| Compound | Symmetry | System | Functional | Remark | Heat of formation [eV atom⁻¹] |
|---|---|---|---|---|---|
| ZrTi2Se6 | C2/m | - | HSE06+D3(BJ) | doubtful: it includes the strain energy of another functional's geometry | -1.32 |
| cubic cesium silver iron chloride | - | - | r2SCAN+rVV10 | not the ground state; doubtful: it includes the strain energy of another functional's geometry | -1.62 |
| CaBiTe2Br | C2/m | - | DFT-PBEsol | - | -1.00 |
| Sc3Zr | P6_3/mmc | - | TM | doubtful: it includes the strain energy of another functional's geometry | 0.01 |
| Zr2I2BrCl | P1 | - | PET-OMat-S+D3(BJ) (machine-learned potential) | - | -1.46 |
| VCdI4 | C2/m | sheet, 1 layer | MACE-MPA-0+D3(BJ) (machine-learned potential) | - | -0.74 |
| LaSc3N2O3 | Cm | - | hybrid DFT (HSE06) | - | -2.67 |
| Ba3SrIr2O9 | P-3m1 | - | DFT (r2SCAN) | - | -2.08 |
| In2PAs | Pca21 | - | GAM | doubtful: it includes the strain energy of another functional's geometry | 0.10 |
| YSc2Hf3N6 | C2/m | - | hybrid DFT (HSE06) | doubtful: it includes the strain energy of another functional's geometry | -2.01 |
| CaMg5Ag2 | Immm | - | hybrid DFT (HSE06) | doubtful: it includes the strain energy of another functional's geometry | -0.13 |
| Cs2AgPbBr5Cl | I4mm | - | DFT (LDA) | - | -1.45 |
| HfZr2S2TeSe3 | Cm | - | rVV10 | - | -1.35 |
| KOsOBr4 | C2/m | - | vdW-DF-cx | doubtful | -1.15 |
| silicon ditelluride | P4_12_12 | - | SCAN+rVV10 | doubtful: it includes the strain energy of another functional's geometry | 0.05 |
| Zr2FePtSbAs | Cc | - | hybrid DFT (HSE06) | - | -0.77 |
| Ta2Si3Ge | Amm2 | - | hybrid DFT (HSE06) | - | -0.38 |
| LaTaO4 | C2/c | - | DFT-PBEsol | - | -3.33 |
| IrRhAl4 | C2/m | - | hybrid DFT (HSE06) | doubtful: it includes the strain energy of another functional's geometry | -0.94 |
| ScGa2AlO6 | C2/c | - | r2SCAN+rVV10 | - | -2.86 |
| palladium tetrafluoride | Cmce | - | rVV10 | - | -1.24 |
| Ti6BSb2 | P-62m | - | DFT (r2SCAN) | - | -0.60 |
| Ti5Mo2C7 | R-3m | - | hybrid DFT (HSE06) | - | -0.72 |
| Ag3SeF2 | Immm | - | SevenNet-0 (machine-learned potential) | doubtful: it relaxed to a cell whose proportions differ from the given one's by over 8% | -0.72 |
| Sc3PdNi2 | P4/mmm | - | hybrid DFT (HSE06) | doubtful: it includes the strain energy of another functional's geometry | -0.68 |
| HgZn2S3 | R3m | - | SevenNet-0 (machine-learned potential) | - | -0.55 |
| La2P2SeS | Pnma | - | DFT-PBEsol | - | -1.62 |
| ZrSn4S10 | C2/m | - | rVV10 | - | -0.71 |
| Ga6Al2P4SbAs3 | Cm | - | OFR2 | doubtful: it includes the strain energy of another functional's geometry | -0.41 |
| Co3Ga2Al | P4/mmm | - | hybrid DFT (HSE06) | doubtful: it includes the strain energy of another functional's geometry | -0.20 |
| BaAu2GeTe4 | I222 | - | DFT (LDA) | doubtful: it includes the strain energy of another functional's geometry | -0.42 |
| VNi2Al | P4/mmm | - | hybrid DFT (HSE06) | doubtful: it includes the strain energy of another functional's geometry | -0.35 |